DFT results

bare GeO2(110) in the rutile structure, ordered monolayer of the phosphonic acid C8H19O3P (R-PO(OH)2 → RPO3H* + H*, R = octyl, H* on a surface anion), 4.2 molecules/nm², 3 per cell by rev-vdW-DF2 (remark: this kind of calculation missed its lab check; sensitive to the slab's thickness; not every molecule is bonded to the surface; a proton has passed between the heads, so the equation gives their average form) => coating thickness t (highest atom of the surface before coating to highest atom of the monolayer, H ignored) 10.2 Å
clean Ta(110), ordered monolayer of the carboxylic acid C12H24O3 (R-COOH → RCOO* + ½ H2, R = 11-hydroxyundecyl), 4.35 molecules/nm², 1 per cell by rev-vdW-DF2 (remark: this kind of calculation missed its lab check; a carboxylate has bent over, and binds through its carbon too) => coating thickness t (highest atom of the surface before coating to highest atom of the monolayer, H ignored) 13.7 Å
bare rutile TiO2(110), ordered monolayer of the amine C10H6F17N (R-NH2 → RNH2*, R = 1H,1H,2H,2H-perfluorodecyl), 3.49 molecules per nm², 2 per cell by rev-vdW-DF2 (remark: this kind of calculation missed its lab check; sensitive to the slab's thickness) => coating thickness t (highest atom of the surface before coating to highest atom of the monolayer, H ignored) 12.8 Å
pristine (0001) surface of hexagonal La2O3, ordered monolayer of the sulfonic acid C18H38O3S (R-SO3H → RSO3* + H*, R = octadecyl, H* on a surface anion), 4.99 molecules/nm², 2 per cell by rev-vdW-DF2 (remark: this kind of calculation missed its lab check; includes a rearrangement of the surface) => coating thickness t (highest atom of the surface before coating to highest atom of the monolayer, H ignored) 21.2 Å
bare RuAl(110), ordered monolayer of the carboxylic acid C3H6O2 (R-COOH → RCOO* + ½ H2, R = ethyl), 3.99 molecules per nm², 1 per cell by rev-vdW-DF2 (remark: this kind of calculation missed its lab check; r2SCAN+rVV10's magnetism here may be an artefact) => coating thickness t (highest atom of the surface before coating to highest atom of the monolayer, H ignored) 4.8 Å
bare tetragonal SrTiO3(001), TiO2-ended, ordered monolayer of the carboxylic acid C13H26O2 (R-COOH → RCOO* + H*, R = dodecyl, H* on a surface anion), 4.95 molecules/nm², 3 per cell by rev-vdW-DF2 (remark: this kind of calculation missed its lab check) => coating thickness t (highest atom of the surface before coating to highest atom of the monolayer, H ignored) 15.8 Å
clean Rh(111), ordered monolayer of the alcohol C8H18O (R-OH → RO* + ½ H2, R = octyl), 4.02 molecules/nm², 1 per cell by rev-vdW-DF2 (remark: this kind of calculation missed its lab check) => coating thickness t (highest atom of the surface before coating to highest atom of the monolayer, H ignored) 9.2 Å
Ta-terminated (0001) face of θ-TaN, ordered monolayer of the thiol C8H18S (R-SH → RS* + ½ H2, R = octyl), 3.84 molecules/nm², 2 per cell by rev-vdW-DF2 (remark: this kind of calculation missed its lab check) => coating thickness t (highest atom of the surface before coating to highest atom of the monolayer, H ignored) 8.7 Å
clean wz-ZnO(10-10) surface, ordered monolayer of the amine C10H6F17N (R-NH2 → RNH2*, R = 1H,1H,2H,2H-perfluorodecyl), 2.39 molecules/nm², 2 per cell by rev-vdW-DF2 (remark: this kind of calculation missed its lab check) => coating thickness t (highest atom of the surface before coating to highest atom of the monolayer, H ignored) 10.3 Å
clean AlN(10-10), ordered monolayer of the amine C10H6F17N (R-NH2 → RNH2*, R = 1H,1H,2H,2H-perfluorodecyl), 2.59 molecules/nm², 2 per cell by rev-vdW-DF2 (remark: this kind of calculation missed its lab check; protons moved, so the layer isn't quite the equation's product) => coating thickness t (highest atom of the surface before coating to highest atom of the monolayer, H ignored) 10.4 Å
clean Cu(100), ordered monolayer of the alkyne C12H5F17 (R-C≡CH → RCC* + ½ H2, R = 1H,1H,2H,2H-perfluorodecyl), 2.63 molecules/nm², 1 per cell by rev-vdW-DF2 (remark: this kind of calculation missed its lab check) => coating thickness t (highest atom of the surface before coating to highest atom of the monolayer, H ignored) 11.2 Å
alpha-phase Al2O3 with a clean exposed (1-102) plane, ordered monolayer of the carboxylic acid C19H38O2 (R-COOH → RCOO* + H*, R = octadecyl, H* on a surface anion), 2.74 molecules/nm², 2 per cell by rev-vdW-DF2 (remark: this kind of calculation missed its lab check) => coating thickness t (highest atom of the surface before coating to highest atom of the monolayer, H ignored) 13.3 Å
clean Nb(110), ordered monolayer of the carboxylic acid C7H6O2 (R-COOH → RCOO* + ½ H2, R = phenyl), 5.21 molecules/nm², 2 per cell by rev-vdW-DF2 (remark: this kind of calculation missed its lab check; a carboxylate has bent over, and binds through its carbon too) => coating thickness t (highest atom of the surface before coating to highest atom of the monolayer, H ignored) 6.1 Å
bare β-Ga2O3(010), ordered monolayer of the amine C6H7N (R-NH2 → RNH2*, R = phenyl), 2.91 molecules per nm², 2 per cell by rev-vdW-DF2 (remark: this kind of calculation missed its lab check) => coating thickness t (highest atom of the surface before coating to highest atom of the monolayer, H ignored) 5.1 Å
pristine (001) facet of monoclinic-phase HfO2, ordered monolayer of the phosphonic acid C7H9O3P (R-PO(OH)2 → RPO3H* + H*, R = benzyl, H* on a surface anion), 3.79 molecules/nm², 2 per cell by rev-vdW-DF2 (remark: this kind of calculation missed its lab check; includes a rearrangement of the surface) => coating thickness t (highest atom of the surface before coating to highest atom of the monolayer, H ignored) 6.3 Å